- Cd4SSeTe2 (space group Pmm2, orthorhombic): hybrid DFT (HSE06) computed energy gap 0.00 eV